DFT results

At the r²SCAN level, CaMnFeAs2 (#119) shows a density of states at the Fermi level of 0.14 per eV per atom.
According to r2SCAN+rVV10, KCaCl3 (#63) has a potassium electric field gradient (V_zz) of -0.25 ×10²¹ V/m², a potassium electric field gradient (EFG) asymmetry parameter of 0.65, a magnitude of e²qQ/h at the K site of 0.370 MHz, a highest pure quadrupole resonance frequency of potassium of 0.197 MHz, a calcium electric field gradient (V_zz) of 0.91 ×10²¹ V/m² and a calcium electric field gradient (EFG) asymmetry parameter of 0.49.
According to r²SCAN, RhPd3Sn2 (Pmc21) has an E_form of -0.49 eV/atom.
According to r2SCAN+rVV10, ScSb3Te6 (#166) has a density-of-states mass of conduction electrons of 1.3 m₀, an effective conduction band density of states (300 K) of 3.8e+19 cm⁻³, an energy difference between the first and second conduction bands of 0.00 eV, a hole effective mass m_h* of 0.54 m₀, a density of states effective mass of holes of 1.2 m₀ and a valence band effective density of states N_v at 300 K of 3.4e+19 cm⁻³.
At the r²SCAN level, Co5Ni (#12) shows a plasma energy of 7.14 eV, a √⟨v_F²⟩ of 4.94 ×10⁵ m/s, a ρλ of 6.68 ×10⁻¹⁶ Ω m², a min. plasma freq. of 7.05 eV, a largest principal value of ω_p of 7.22 eV and a ρλ product along the best axis of 6.17 ×10⁻¹⁶ Ω m².
According to r²SCAN, LiRhSnO4 (#74) has a hole effective mass along [100] of 3.1 m₀, a b-axis hole effective mass of 4.8 m₀ and a hole effective mass along the c axis of 5.8 m₀.
At the r²SCAN level, NaRu2P2 (#139) shows a ρ × λ (worst axis) of 15.4 ×10⁻¹⁶ Ω m².
At the HSE06 level, Ag2SF (#74) shows a calculated E_g of 0.00 eV.